Simulation summary

adsorbate layer of AlCl on RuAl(100) with Al termination, 1.07 nm² of surface per periodic cell
functional: r2SCAN+rVV10//rev-vdW-DF2
remark: not checked against measurements; at best metastable in rev-vdW-DF2
mean adsorption energy per adsorbate (negative if bound) (11.2 per nm²): -1.87 eV

adsorbate layer of NH$_3$ on Mo$_5$Si$_3$(110) with Si termination, 1.01 nm² of surface per periodic cell
functional: optB88-vdW//rev-vdW-DF2
remark: not checked against measurements
mean adsorption energy per adsorbate (negative if bound) (1.0 per nm²): -0.92 eV
mean adsorption energy per adsorbate (negative if bound) (2.0 per nm²): -0.87 eV
mean adsorption energy per adsorbate (negative if bound) (3.0 per nm²): -0.81 eV
mean adsorption energy per adsorbate (negative if bound) (4.0 per nm²): -0.62 eV
mean adsorption energy per adsorbate (negative if bound) (5.0 per nm²): -0.46 eV

NH$_3$/Rh(211), 1.07 nm² of surface per periodic cell
functional: RPBE//rev-vdW-DF2
mean adsorption energy per adsorbate (negative if bound) (0.9 per nm²): -0.71 eV
mean adsorption energy per adsorbate (negative if bound) (3.7 per nm²): -0.46 eV
mean adsorption energy per adsorbate (negative if bound) (5.6 per nm²): -0.32 eV
mean adsorption energy per adsorbate (negative if bound) (7.5 per nm²): -0.12 eV

adlayer of cod on Si-terminated PtSi(011) (axes b < a < c), 1.58 nm² cell, cod: 1,5-cyclooctadiene
functional: optB88-vdW//rev-vdW-DF2
remark: not checked against measurements; the surface itself rearranges; a forced packing, past saturation
mean adsorption energy per adsorbate (negative if bound) (4.4 per nm²): 0.04 eV